Calculated properties

Within DFT-r2SCAN, NiMnTe2 (P-3m1) is found to have a ρ of 7.05 g/cc, an E_coh of 3.42 eV per atom and a Fermi-level density of states of 0.25 per eV per atom.